| Crystal | Space group | System | Functional | Remark | Result |
|---|---|---|---|---|---|
| HfZrAsP (112̄0) | P3̄m1, #164 | 3.7 Å slab | r2SCAN | - | average nearest-neighbour interatomic distance 2.547 Å; film thickness (nucleus to nucleus) 2.703 Å; closest atom–atom distance 2.514 Å |
| Ti₄AgIn₃ | Fmmm, #69 | - | r2SCAN | - | electronic density of states near the Fermi level (within about 0.4 eV) 0.955 states/eV per atom |
| Ru2Co2CuAl5 | P4/mmm | (101) surface, 11.6 Å film | SevenNet-l3i5 (machine-learned potential) | - | specific surface energy 2.26 J/m2 |
| ordered Si₀.₂₅Ge₀.₇₅C | Cm, #8 | neutral Vac_C (site 4 of 4), supercell size: 32 atoms | HSE06@PBE | - | theoretical widest gap in the density of states around E_F 0.565 eV; theoretical energy gap between occupied and unoccupied states 0.348 eV |
| Co₃B (100) | Pnma, #62 | 12.7 Å slab | r2SCAN+rVV10 | doubtful: it includes the strain energy of another functional's geometry | specific surface energy 3.23 J/m2 |
| Ga₃Al₃P₄As₂ | Cm, #8 | neutral Vac_Ga (site 3 of 3), supercell size: 36 atoms | optB88-vdW | doubtful | total spin moment m_s of the cell 1.072 μB |
| RuPtAl2 | P4/mmm | Au substituting for Pt, 1 in 8 | r2SCAN+rVV10 | - | electronic density of states near the Fermi level (within about 0.4 eV) 0.199 states/eV per atom |
| SnP₂O₆F₂ | P3̄, #147 | - | r2SCAN+D3(BJ) | doubtful | orientationally averaged effective hole mass (harmonic average) 3.343 mₑ |
| Li₂RhGa | F4̄3m, #216 | neutral Vac_Li (next to 4 Ga and 4 Li), 32-atom cell, μ_i = μ_i(pure element) | SCAN+rVV10 | doubtful: the cell isn't fully relaxed | defect formation enthalpy ΔH_f 1.26 eV |
| KCdBiCl₆ | P312, #149 | - | PBEsol | - | volume 31.1 Å3/atom |
| In₄PAsSb₂ (112̄0) | P3m1, #156 | 8.8 Å slab | HISS+SOC | - | E_vac − E_CBM 3.66 eV |
| Hf₃S₃Se₂Te | - | freestanding sheet | HSEsol | - | E_vac − E_CBM 4.84 eV |
| WMo₂Ge₄Si₂ | Fmm2, #42 | C_Ge (next to 4 Ge, 2 Mo, 1 Si and 3 W), dopant: C, 25% | optB88-vdW | - | electronic density of states near the Fermi level (within about 0.4 eV) 0.378 states/eV per atom |
| HfTaAg | P4/nmm | (100) surface, 13.5 Å film | PBEsol | - | specific surface energy 2.21 J/m2 |
| TlCdInBr₆ | - | (112̄0)-oriented slab, thickness ≈ 10 Å, I substituted for the outermost Br | HSE06 | - | theoretical band gap E_g 3.45 eV |
| In3Ga3N2As4 | Cm | neutral As vacancy (site 3 of 3), 36-atom cell, from the pure elements | PET-MAD-S 1.6+D3(BJ) (machine-learned potential) | - | defect formation enthalpy ΔH_f 3.01 eV |
| Ir₂₁AlCd₂ | Immm, #71 | - | PBEsol | - | volume 14.4 Å3/atom |
| ZrAsS | Immm, #71 | - | r2SCAN | - | volume 19.4 Å3/atom |
| BeHg₃Te₄ | Amm2, #38 | Ag_Hg (site 2 of 2), 1 of 12 replaced | r2SCAN | - | a 4.434 Å; unit-cell parameter b 8.961 Å; lattice parameter c 12.75 Å; average nearest-neighbor distance at the 4-coordinate dopant site 2.718 Å; per-atom volume change ΔV/V_0 -0.959 % |
| InBNP | Cm, #8 | - | PET-MAD-S 1.6 (machine-learned potential) | - | Voigt–Reuss–Hill shear modulus 34.06 GPa; Young's modulus (Voigt–Reuss–Hill average) 90.55 GPa; ν_VRH 0.329; isotropic aggregate V_P 5.465 km/s; polycrystalline transverse sound velocity 2.757 km/s; elastic Debye temperature θ_D 366.7 K |
| Sc₃RuRh₂Ga₃ (101̄0) | P6̄2m, #189 | 18.9 Å slab | PBEsol | - | specific surface energy 1.79 J/m2 |
| Li₃LaAs₂ (101̄0) | P3̄m1, #164 | 11.2 Å slab | HSE06 | - | ionisation energy 4.22 eV |
| La₂Zn₂Al₃ | Cmcm, #63 | - | PBEsol | - | electronic density of states near the Fermi level (within about 0.4 eV) 0.614 states/eV per atom |
| MnCr2GeS6 | R3 | neutral Cu interstitial, 30-atom cell | LDA | doubtful: the moment doesn't fit the electron count, so bands are partly filled on this k-mesh | total spin moment m_s of the cell 28.74 μB; highest spin magnetic moment among all atomic sites 3.901 μB |